DFT results

- TaHfInC in P-6m2: HSE03 DOS within ~0.2 eV of E<sub>F</sub> 0.278 states/eV per atom
- MgNiP in P-6m2: PBEsol DOS within ~0.2 eV of E<sub>F</sub> 0.400 states/eV per atom, average Fermi velocity 7.053 10⁵ m/s, Voigt–Reuss–Hill shear modulus 47.22 GPa, polycrystalline Young's modulus (Hill) 123.4 GPa, C<sub>11</sub> 256.5 GPa, C<sub>12</sub> 123.5 GPa
- L12 Au<sub>3</sub>Cu, under biaxial strain of -2% in the (110) plane: LDA (remark: doubtful: the k-mesh, or the interpolation on it, may be too coarse) DOS within ~0.2 eV of E<sub>F</sub> 0.262 states/eV per atom, average Fermi velocity 8.829 10⁵ m/s
- Nb<sub>5</sub>Ni in Cmmm: WC DOS within ~0.2 eV of E<sub>F</sub> 1.008 states/eV per atom
- Y<sub>3</sub>Ru<sub>2</sub>Cd in P4/mmm: LDA DOS within ~0.2 eV of E<sub>F</sub> 0.654 states/eV per atom
- HfZnGa<sub>2</sub> in P4/mmm, using the TiZnGa<sub>2</sub> cell parameters: LDA DOS within ~0.2 eV of E<sub>F</sub> 0.245 states/eV per atom, average Fermi velocity 8.917 10⁵ m/s
- Mo3Cu2 in I4/mmm: r²SCAN DOS within ~0.2 eV of E<sub>F</sub> 0.827 states/eV per atom
- HfTaNbC2 in Imm2, +2% biaxial strain in the (001) plane, other dimensions held: optB88-vdW DOS within ~0.2 eV of E<sub>F</sub> 0.336 states/eV per atom
- CaCuAgIn in F-43m: r²SCAN+SOC DOS within ~0.2 eV of E<sub>F</sub> 0.425 states/eV per atom, average Fermi velocity 7.968 10⁵ m/s
- CaInLaGa in F-43m: OFR2 DOS within ~0.2 eV of E<sub>F</sub> 0.684 states/eV per atom, average Fermi velocity 5.206 10⁵ m/s
- NiSnP in F-43m: MS2 DOS within ~0.2 eV of E<sub>F</sub> 0.624 states/eV per atom, average Fermi velocity 5.207 10⁵ m/s
- ZrCu2Ge2 in I4/mmm: r²SCAN+SOC DOS within ~0.2 eV of E<sub>F</sub> 0.320 states/eV per atom
- BaNaMg<sub>2</sub>In<sub>2</sub> in P-3m1, using the BaCaMg<sub>2</sub>In<sub>2</sub> cell parameters: HSE06 DOS within ~0.2 eV of E<sub>F</sub> 0.520 states/eV per atom
- LiBa2TiO6 in Fm-3m, on the lattice of LiBa2RuO6: vdW-DF-C09 (remark: doubtful: a missing or small moment may come from starting with too little spin, or none) DOS within ~0.2 eV of E<sub>F</sub> 1.316 states/eV per atom, highest spin magnetic moment among all atomic sites 0.000 μB
- MoCu<sub>2</sub> in I4/mmm: r²SCAN DOS within ~0.2 eV of E<sub>F</sub> 0.592 states/eV per atom, average Fermi velocity 5.528 10⁵ m/s
- Ti<sub>3</sub>IrCo<sub>2</sub> in P4/mmm: HSE06 DOS within ~0.2 eV of E<sub>F</sub> 0.399 states/eV per atom, spin polarization around the Fermi energy 56.90 %, highest spin magnetic moment among all atomic sites 1.822 μB
- Ge<sub>4</sub>Si<sub>3</sub>C in Pm: HSE06 DOS within ~0.2 eV of E<sub>F</sub> 0.046 states/eV per atom
- HfZrSn in I4mm: r²SCAN+SOC DOS within ~0.2 eV of E<sub>F</sub> 0.502 states/eV per atom, average Fermi velocity 3.088 10⁵ m/s
- Al<sub>2</sub>HfN<sub>2</sub> in R-3m, using the Sc<sub>2</sub>HfN<sub>2</sub> cell parameters: HSE06+D3(BJ) DOS within ~0.2 eV of E<sub>F</sub> 0.266 states/eV per atom
- TiGaSi in Cmcm: LDA DOS within ~0.2 eV of E<sub>F</sub> 0.510 states/eV per atom
- BaRh<sub>2</sub>Sn<sub>2</sub> in I4/mmm: vdW-DF-cx DOS within ~0.2 eV of E<sub>F</sub> 0.487 states/eV per atom
- AlB2-type ScB2 in P6/mmm, +1.5% uniaxial strain along [0001]: HSE06 DOS within ~0.2 eV of E<sub>F</sub> 0.228 states/eV per atom, average Fermi velocity 7.329 10⁵ m/s, strain energy 2.778 meV per atom, uniaxial stress σ (positive in tension) 5.870 GPa
- HfTiSi in Fmmm: r²SCAN DOS within ~0.2 eV of E<sub>F</sub> 0.421 states/eV per atom, direction-averaged Drude plasma frequency 3.151 eV, product of resistivity and electron mean free path, averaged over directions 20.91 10⁻¹⁶ Ω m²
- Sr<sub>2</sub>Ir in Fm-3m: HSE06 DOS within ~0.2 eV of E<sub>F</sub> 0.778 states/eV per atom, average Fermi velocity 4.377 10⁵ m/s
- L12 TaRh<sub>3</sub>: LDA DOS within ~0.2 eV of E<sub>F</sub> 0.512 states/eV per atom, average Fermi velocity 5.491 10⁵ m/s
- CaAuZn2Si in I4mm: PBEsol DOS within ~0.2 eV of E<sub>F</sub> 0.314 states/eV per atom, Voigt–Reuss–Hill shear modulus 36.54 GPa, polycrystalline Young's modulus (Hill) 95.94 GPa, C<sub>11</sub> 140.6 GPa, C<sub>12</sub> 34.78 GPa, C<sub>13</sub> 69.16 GPa
- NbMoCo<sub>2</sub> in Cmmm: HSE06 DOS within ~0.2 eV of E<sub>F</sub> 0.663 states/eV per atom, average Fermi velocity 5.830 10⁵ m/s
- TiRuPtAl in F-43m: HSE06 DOS within ~0.2 eV of E<sub>F</sub> 0.626 states/eV per atom, average Fermi velocity 4.285 10⁵ m/s
- InAuNiSn in P3m1, under biaxial strain of +1.5% in the (11-20) plane: r²SCAN+rVV10 DOS within ~0.2 eV of E<sub>F</sub> 0.500 states/eV per atom, average Fermi velocity 7.642 10⁵ m/s, mean in-plane stress σ<sub>∥</sub> (positive = tensile) 1.821 GPa
- TaVCSe2 in P3m1: LDA DOS within ~0.2 eV of E<sub>F</sub> 0.203 states/eV per atom
- GaAlBi2 in R3m: rSCAN DOS within ~0.2 eV of E<sub>F</sub> 0.025 states/eV per atom
- CsCl-type LiHg: LDA DOS within ~0.2 eV of E<sub>F</sub> 0.287 states/eV per atom, average Fermi velocity 12.20 10⁵ m/s